Compound & Space group & Theory & Remark & Formation energy [eV/atom] & lab value \\
\hline
ZrAgGa2 & P4/mmm & OFR2 & - & -0.41 & - \\
CaTiO$_3$ (calcium titanate) & R$\bar{3}$ & SOGGA & - & -3.16 & CaTiO3 (Pnma): formation enthalpy -1658.5 kJ/mol, or -3.4379 eV/atom (298 K) \\
tetragonal potassium azide & - & RPA@r2SCAN & - & -0.02 & formation enthalpy -0.33 kcal/mol \\
CsCdSbCl$_6$ & P312 & PET-OMat-S (machine-learned potential) & - & -1.42 & - \\
SrPdCd4 & P-6m2 & DFT-PBEsol & - & -0.33 & - \\
Ba$_3$CaFeRuO$_9$ & P3m1 & DFT-PBEsol & doubtful & -2.21 & - \\
NbRu$_5$Al$_4$ & P4/mmm & revTPSS & - & -0.59 & - \\
TaRhNi & P6$_3$/mmc & PET-OMat-S (machine-learned potential) & - & -0.41 & - \\
RbKCsRhH$_6$ & P3m1 & rev-vdW-DF2 & - & -0.29 & - \\
ordered Sn$_{0.3}$Si$_{0.7}$ & I$\bar{4}$m2 & vdW-DF3-opt2 & - & 0.13 & - \\
VMo2N3 & R32 & DFT-PBEsol & - & -0.82 & - \\
YPdLi4 & F-43m & r2SCAN-L & - & -0.09 & - \\
FrYTe2 & P63/mmc & DFT-PBEsol & - & -1.36 & - \\
MoWSi2C4 & P3m1 & r2SCAN+SOC & - & 0.13 & - \\
CaRhN & P42/mmc & SCAN+rVV10 & - & -0.77 & - \\
CaLaPd & Cmcm & DFT-PBEsol & - & -0.50 & - \\
Cs$_4$AuCl$_3$ & Pm$\bar{3}$m & DFT-PBEsol & - & -1.53 & - \\
MgIr2Sn2 & P-3m1 & hybrid DFT (HSE06) & - & -0.42 & - \\
La$_4$Sc & R$\bar{3}$m & hybrid DFT (HSE06) & - & 0.05 & - \\
SrCaMgP$_2$ & Cmc2$_1$ & hybrid DFT (HSE06) & - & -1.19 & - \\
ScAu4Al & F-43m & SCAN & doubtful: it includes the strain energy of another functional's geometry & -0.33 & - \\
BaIr$_2$Ru & R3m & hybrid DFT (HSE06) & - & 0.14 & - \\
YInS$_3$ & Pnma & DFT-PBEsol & - & -1.33 & - \\
K$_2$SnHfSe$_4$ & P2/m & DFT (LDA) & doubtful: it includes the strain energy of another functional's geometry & -1.12 & - \\